{"formula": "trigonal W2S3Te", "sg": "P3m1", "case": "-0.5% uniaxial strain along [1-100]", "xc": "rev-vdW-DF2", "mean lateral strain ε_lat [%]": 0.089}
{"formula": "Hf5CuSn3", "sg": "P63/mcm", "case": "+2.4% uniaxial strain along [0001]", "xc": "PBEsol", "mean lateral strain ε_lat [%]": -0.451}
{"formula": "tetragonal LaCuOS", "sg": "P4/nmm", "case": "+3% uniaxial strain along [110]", "xc": "PBEsol", "mean lateral strain ε_lat [%]": -0.982}
{"formula": "hexagonal La4MgOS6", "sg": "P63mc", "case": "+1% uniaxial strain along [0001]", "xc": "PBE", "mean lateral strain ε_lat [%]": -0.249}
{"formula": "tetragonal BaFe2S4", "sg": "I4/m", "case": "-0.5% uniaxial strain along [001]", "xc": "LDA", "mean lateral strain ε_lat [%]": 0.086}
{"formula": "rhombohedral HgZnSeTe", "sg": "R3m", "case": "+1% uniaxial strain along [11-20]", "xc": "PBE", "mean lateral strain ε_lat [%]": -0.312}
{"formula": "trigonal Sc2InGaO6", "sg": "P-3m1", "case": "-1.5% uniaxial strain along [0001]", "xc": "PBE", "mean lateral strain ε_lat [%]": 0.285}
{"formula": "CoNiSi4", "sg": "R-3m", "case": "+4.5% uniaxial strain along [0001]", "xc": "PBE", "mean lateral strain ε_lat [%]": -1.036}
{"formula": "hexagonal TaGaP", "sg": "P-62m", "case": "+0.5% uniaxial strain along [0001]", "xc": "PBEsol", "mean lateral strain ε_lat [%]": -0.158}
{"formula": "rhombohedral ScIn2AlO6", "sg": "R3", "case": "-1% uniaxial strain along [0001]", "xc": "PBEsol", "mean lateral strain ε_lat [%]": 0.232}
{"formula": "rhombohedral YAl3O6", "sg": "R3", "case": "+2.4% uniaxial strain along [0001]", "xc": "r²SCAN", "mean lateral strain ε_lat [%]": -0.399}
{"formula": "CoNi3Si8", "sg": "R-3m", "case": "+2% uniaxial strain along [100]", "xc": "LDA", "mean lateral strain ε_lat [%]": -0.627}
{"formula": "tetragonal Sr2TiSnO6", "sg": "I4/m", "case": "+1.5% uniaxial strain along [001]", "xc": "PBEsol", "mean lateral strain ε_lat [%]": -0.444}
{"formula": "hexagonal WVSe4", "sg": "P-6m2", "case": "-0.75% uniaxial strain along [1-100]", "xc": "PBE+D3(BJ)", "mean lateral strain ε_lat [%]": 0.143}
{"formula": "rhombohedral AgBiO3", "sg": "R-3", "case": "+2.4% uniaxial strain along [0001]", "xc": "r²SCAN", "mean lateral strain ε_lat [%]": -0.546}
{"formula": "trigonal Ag8Cu7Al", "sg": "P3m1", "case": "+0.75% uniaxial strain along [11-20]", "xc": "PBE", "mean lateral strain ε_lat [%]": -0.280}
{"formula": "trigonal MgBrI", "sg": "P3m1", "case": "+0.8% uniaxial strain along [11-20]", "xc": "PBE+D3(BJ)", "mean lateral strain ε_lat [%]": -0.196}
{"formula": "tetragonal GeSiS4", "sg": "I-4", "case": "+3% uniaxial strain along [001]", "xc": "PBE", "mean lateral strain ε_lat [%]": -1.526}
{"formula": "Ga2NP", "sg": "P3m1", "case": "-0.75% uniaxial strain along [11-20]", "xc": "PBE", "mean lateral strain ε_lat [%]": 0.188}
{"formula": "rhombohedral ScInN2", "sg": "R-3m", "case": "-0.75% uniaxial strain along [0001]", "xc": "PBEsol", "mean lateral strain ε_lat [%]": 0.156}
{"formula": "chalcopyrite MgSiN2", "sg": "I-42d", "case": "-0.75% uniaxial strain along [110]", "xc": "PBE", "mean lateral strain ε_lat [%]": 0.267}
{"formula": "trigonal In3GaN4", "sg": "P3m1", "case": "+0.8% uniaxial strain along [0001]", "xc": "PBE", "mean lateral strain ε_lat [%]": -0.205}
{"formula": "In6AlAs7", "sg": "I-4m2", "case": "-4.5% uniaxial strain along [110]", "xc": "PBEsol", "mean lateral strain ε_lat [%]": 1.685}
{"formula": "hexagonal ZrWC2", "sg": "P-6m2", "case": "-1.2% uniaxial strain along [1-100]", "xc": "PBEsol", "mean lateral strain ε_lat [%]": 0.269}